{"compound": "TlCoF3", "space_group": "Pm-3m", "method": "r2SCAN+U", "average on-site force constant of Tl [N/m]": 44, "average on-site force constant of Co [N/m]": 173, "average on-site force constant of F [N/m]": 73}
{"compound": "LiClO4·H2O", "space_group": "C2/c, #15", "method": "DFT-r2SCAN", "average on-site force constant of Li [N/m]": 43, "average on-site force constant of H [N/m]": 286, "average on-site force constant of Cl [N/m]": 1344, "average on-site force constant of O [N/m]": 402}
{"compound": "VZn2BiO6", "space_group": "P-1, #2", "method": "DFT-r2SCAN", "average on-site force constant of Bi [N/m]": 225, "average on-site force constant of Zn [N/m]": 154, "average on-site force constant of V [N/m]": 774, "average on-site force constant of O [N/m]": 214}
{"compound": "KSnSO4F", "space_group": "P-1, #2", "method": "DFT-r2SCAN", "average on-site force constant of K [N/m]": 41, "average on-site force constant of Sn [N/m]": 147, "average on-site force constant of S [N/m]": 1202, "average on-site force constant of O [N/m]": 337, "average on-site force constant of F [N/m]": 84}
{"compound": "Al3Sr3Ge2SbO14", "space_group": "P321, #150", "method": "DFT-r2SCAN", "average on-site force constant of Sr [N/m]": 109, "average on-site force constant of Al [N/m]": 411, "average on-site force constant of Ge [N/m]": 626, "average on-site force constant of Sb [N/m]": 633, "average on-site force constant of O [N/m]": 263}
{"compound": "ScNiZnO4", "space_group": "C2/c, #15", "method": "r2SCAN+U", "average on-site force constant of Zn [N/m]": 151, "average on-site force constant of Ni [N/m]": 342, "average on-site force constant of Sc [N/m]": 265, "average on-site force constant of O [N/m]": 204}
{"compound": "TiAl2MnO6", "space_group": "R3, #146", "method": "r2SCAN+U", "average on-site force constant of Mn [N/m]": 178, "average on-site force constant of Al [N/m]": 284, "average on-site force constant of Ti [N/m]": 390, "average on-site force constant of O [N/m]": 242}
{"compound": "CeLaN2", "space_group": "R-3m, #166", "method": "DFT-r2SCAN", "average on-site force constant of La [N/m]": 139, "average on-site force constant of Ce [N/m]": 166, "average on-site force constant of N [N/m]": 64}